First-principles data

Formula	Case	Functional	Remark	Result
amorphous InGaZnO4 (cooled at 3 K/ps)	O atom (bonded to 1 In and 2 Ga; 3.84 Å from the defect) at interstitial H (charge +1; as a hydroxyl; nearest metals Zn at 2.6 Å, Ga at 2.6 Å, Zn at 2.7 Å, In at 2.8 Å and In at 3.2 Å)	HSE06 on r²SCAN geometries	such values missed their lab check; a learned potential made the glass; includes a lasting rearrangement of the glass	¹⁷O NMR quadrupolar coupling parameter C_Q 6.02 MHz
Ga-Zn-O in the amorphous phase (Ga:Zn at. ratio 2:1)	O atom (bonded to 2 Ga and 1 Zn; 3.13 Å from the defect) at an O vacancy (charge +2; the missing O was bonded to 3 Ga; nearest metals Ga at 2.0 Å, Ga at 2.2 Å, Ga at 2.4 Å, Zn at 3.1 Å and Ga at 3.1 Å)	HSE06 on r²SCAN geometries	such values missed their lab check; a learned potential made the glass	¹⁷O NMR quadrupolar coupling parameter C_Q 4.83 MHz
amorphous In-Ga oxide (In:Ga = 1:1)	O atom (bonded to 1 In and 2 Ga at 1.87 to 2.02 Å), defect-free, quenched sample 3	HSE06 on r²SCAN geometries	such values missed their lab check; a learned potential made the glass	¹⁷O NMR quadrupolar coupling parameter C_Q 5.28 MHz
In-Ga-O in the amorphous phase (In:Ga at. ratio 2:1)	O atom (bonded to 3 In at 2.05 to 2.10 Å), defect-free, quenched sample 2	HSE06 on r²SCAN geometries	such values missed their lab check; a learned potential made the glass	¹⁷O NMR quadrupolar coupling parameter C_Q 5.64 MHz
amorphous InGaZnO_x (In/Ga/Zn molar ratio 2/3/1)	O atom (bonded to 1 In, 1 Ga and 1 Zn at 1.83 to 2.12 Å), defect-free, quenched sample 2	r2SCAN	such values missed their lab check; a learned potential made the glass	¹⁷O NMR quadrupolar coupling parameter C_Q 4.72 MHz; EFG asymmetry parameter η 0.49
amorphous InGaZnO_x (In/Ga/Zn molar ratio 5/1/6)	O atom (bonded to 2 In and 2 Zn at 2.05 to 2.26 Å), defect-free, quenched sample 3	HSE06 on r²SCAN geometries	such values missed their lab check; a learned potential made the glass	¹⁷O NMR quadrupolar coupling parameter C_Q -3.73 MHz
amorphous InGaZnO_x (In/Ga/Zn molar ratio 1/3/2)	O atom (bonded to 2 Ga and 1 Zn; to 1 In, 1 Ga and 1 Zn without the defect; 3.68 Å from the defect) at interstitial H (charge -1; as a hydroxyl; nearest metals Ga at 2.4 Å, Ga at 2.4 Å, In at 2.6 Å, In at 2.6 Å and Ga at 3.0 Å)	r2SCAN	such values missed their lab check; a learned potential made the glass; it may ionize in a larger cell; metals trap two of the electrons, and in HSE06 such forms are almost never as stable as charge +1; the sign means little, as η is near 1	¹⁷O NMR quadrupolar coupling parameter C_Q -5.65 MHz; EFG asymmetry parameter η 0.98
amorphous In-Ga oxide (In:Ga = 3:1)	O atom (bonded to 3 In and 1 Ga; 3.48 Å from the defect) at an O vacancy holding two H (charge +2; as one H on metal and a hydroxyl; the missing O was bonded to 1 In and 2 Ga; nearest metals Ga at 1.7 Å, Ga at 2.2 Å, In at 2.4 Å, In at 3.2 Å and Ga at 3.4 Å)	LAK on r²SCAN geometries	such values missed their lab check; a learned potential made the glass; includes a lasting rearrangement of the glass	¹⁷O NMR quadrupolar coupling parameter C_Q 1.95 MHz
amorphous InGaZnO_x (In/Ga/Zn molar ratio 4/1/1)	O atom (bonded to 2 In and 1 Ga; 3.71 Å from the defect) at an O vacancy holding two H (charge +2; as one H on metal and a hydroxyl; the missing O was bonded to 3 In and 1 Zn; nearest metals Zn at 1.9 Å, In at 2.1 Å, In at 2.2 Å, In at 2.4 Å and In at 3.6 Å)	r2SCAN	such values missed their lab check; a learned potential made the glass	¹⁷O NMR quadrupolar coupling parameter C_Q 4.92 MHz; EFG asymmetry parameter η 0.86
amorphous InGaZnO_x (In/Ga/Zn molar ratio 3/2/1)	O atom (bonded to 1 In and 2 Ga; 3.72 Å from the defect) at an O vacancy (charge +2; the missing O was bonded to 2 In and 1 Ga; nearest metals In at 2.0 Å, In at 2.4 Å, Ga at 2.6 Å, Ga at 3.0 Å and Ga at 3.4 Å)	LAK on r²SCAN geometries	such values missed their lab check; a learned potential made the glass	¹⁷O NMR quadrupolar coupling parameter C_Q 4.57 MHz
amorphous In-Ga-Zn oxide (In:Ga:Zn = 2:1:1)	O atom (bonded to 1 In, 1 Ga and 1 Zn; 3.27 Å from the defect) at interstitial H (charge -1; as H on metal; nearest metals Ga at 1.6 Å, In at 2.1 Å, Ga at 2.9 Å, Ga at 3.3 Å and Ga at 3.7 Å)	LAK on r²SCAN geometries	such values missed their lab check; a learned potential made the glass; usually not the lowest form at this charge; includes a lasting rearrangement of the glass	¹⁷O NMR quadrupolar coupling parameter C_Q 5.54 MHz
In-Zn-O in the amorphous phase (In:Zn at. ratio 1:2)	O atom (bonded to 2 In and 1 Zn at 1.92 to 2.08 Å), defect-free, quenched sample 2	r²SCAN with semicore states	such values missed their lab check; a learned potential made the glass	¹⁷O NMR quadrupolar coupling parameter C_Q 3.82 MHz
Ga-Zn-O in the amorphous phase (Ga:Zn at. ratio 5:1)	O atom (bonded to 2 Ga and 1 Zn; 3.07 Å from the defect) at an O vacancy (charge 0; the missing O was bonded to 3 Ga; nearest metals Ga at 1.5 Å, Ga at 1.9 Å, Ga at 2.5 Å, Ga at 3.1 Å and Ga at 3.5 Å)	LAK on r²SCAN geometries	such values missed their lab check; a learned potential made the glass	¹⁷O NMR quadrupolar coupling parameter C_Q 4.82 MHz
amorphous InGaZnO_x (In/Ga/Zn molar ratio 2/1/2)	O atom (bonded to 1 In, 1 Ga and 2 Zn; to 1 Ga and 2 Zn without the defect; 2.64 Å from the defect) at interstitial H (charge -1; as H on metal; nearest metals Zn at 1.8 Å, In at 1.8 Å, Zn at 3.0 Å, Ga at 3.0 Å and In at 3.0 Å)	HSE06 on r²SCAN geometries	such values missed their lab check; a learned potential made the glass; usually not the lowest form at this charge; includes a lasting rearrangement of the glass; the sign means little, as η is near 1	¹⁷O NMR quadrupolar coupling parameter C_Q 3.98 MHz
amorphous InGaZnO_x (In/Ga/Zn molar ratio 1/1/2)	O atom (bonded to 2 Ga and 2 Zn at 1.87 to 2.07 Å), defect-free, quenched sample 6	HSE06 on r²SCAN geometries	such values missed their lab check; a learned potential made the glass	¹⁷O NMR quadrupolar coupling parameter C_Q -3.63 MHz
amorphous In-Ga oxide (In:Ga = 1:2)	O atom (bonded to 2 In and 2 Ga; 3.05 Å from the defect) at interstitial H (charge +1; as a hydroxyl; nearest metals Ga at 2.5 Å, Ga at 2.5 Å, Ga at 2.7 Å, Ga at 3.3 Å and Ga at 3.5 Å)	LAK on r²SCAN geometries	such values missed their lab check; a learned potential made the glass	¹⁷O NMR quadrupolar coupling parameter C_Q -2.85 MHz
amorphous InGaZnO_x (In/Ga/Zn molar ratio 1/3/6)	O atom (bonded to 4 Zn; 3.51 Å from the defect) at interstitial H (charge -1; as a hydroxyl; nearest metals Zn at 2.4 Å, Zn at 2.4 Å, In at 2.6 Å, Zn at 2.7 Å and Zn at 2.7 Å)	r2SCAN	such values missed their lab check; a learned potential made the glass; metals trap two of the electrons, and in HSE06 such forms are almost never as stable as charge +1	¹⁷O NMR quadrupolar coupling parameter C_Q 1.66 MHz; EFG asymmetry parameter η 0.81
amorphous In-Ga-Zn oxide (In:Ga:Zn = 4:2:3)	O atom (bonded to 1 In, 1 Ga and 1 Zn; 2.97 Å from the defect) at an O vacancy holding one H (charge +1; as H on metal; the missing O was bonded to 1 In, 1 Ga and 1 Zn; nearest metals Ga at 1.9 Å, Zn at 2.3 Å, In at 2.6 Å, Zn at 3.0 Å and In at 3.5 Å)	r2SCAN	such values missed their lab check; a learned potential made the glass	¹⁷O NMR quadrupolar coupling parameter C_Q -3.29 MHz; EFG asymmetry parameter η 0.75
amorphous InGaZnO_x (In/Ga/Zn molar ratio 3/1/2)	O atom (bonded to 2 In and 1 Ga at 1.84 to 2.16 Å), defect-free, quenched sample 4	LAK on r²SCAN geometries	such values missed their lab check; a learned potential made the glass	¹⁷O NMR quadrupolar coupling parameter C_Q 5.80 MHz
amorphous Ga2O3 (a-Ga2O3)	O atom (bonded to 3 Ga; 3.17 Å from the defect) at an O vacancy (charge 0; the missing O was bonded to 4 Ga; nearest metals Ga at 1.5 Å, Ga at 1.8 Å, Ga at 2.3 Å, Ga at 2.3 Å and Ga at 3.4 Å)	HSE06 on r²SCAN geometries	such values missed their lab check; a learned potential made the glass	¹⁷O NMR quadrupolar coupling parameter C_Q 4.62 MHz
Ga-Zn-O in the amorphous phase (Ga:Zn at. ratio 1:2)	O atom (bonded to 2 Ga and 2 Zn; 3.39 Å from the defect) (the higher in coupling of 2 such) at an O vacancy holding one H (charge -1; as H on metal; the missing O was bonded to 2 Ga and 1 Zn; nearest metals Ga at 1.6 Å, Ga at 1.7 Å, Zn at 2.1 Å, Zn at 2.6 Å and Zn at 3.5 Å)	r2SCAN	such values missed their lab check; a learned potential made the glass; metals trap two of the electrons, and in HSE06 such forms are almost never as stable as charge +1	¹⁷O NMR quadrupolar coupling parameter C_Q 2.93 MHz; EFG asymmetry parameter η 0.40